A Cl_O center in MgO (magnesium oxide) (charge state +1) was studied in DFT (r2SCAN), where its 6-atom average of the Mg net atomic charge (Bader) at 2.3 Å from the defect center equals 1.66 e, its 9-atom average of the O net atomic charge (Bader) at 3.0 Å from the defect center equals -1.66 e and its 2-atom average of the O net atomic charge (Bader) at 4.3 Å from the defect center equals -1.66 e.
Within r2SCAN+rVV10, single Mg atom on free-standing monolayer 1H-WSe2 with a V_WSe6 vacancy complex (one W and its six Se neighbours missing) (adatom at its binding site) is found to have a Bader charge of Mg of 1.46 e, a Hirshfeld magnetic moment of Mg of 0.00 Bohr magnetons, a M_tot of 0 Bohr magnetons and a closest Mg–W distance of 3.18 Å.
one Mg atom on a substrate-free 1T-ZrS2 single layer with an isolated S vacancy in the upper atomic plane of S (adsorbed state for incidence from below) was studied in r2SCAN+rVV10, where its Bader charge of Mg equals 1.68 e, its Hirshfeld magnetic moment of Mg equals 0.01 Bohr magnetons, its M_tot equals 2 Bohr magnetons and its closest Mg–S distance equals 2.34 Å.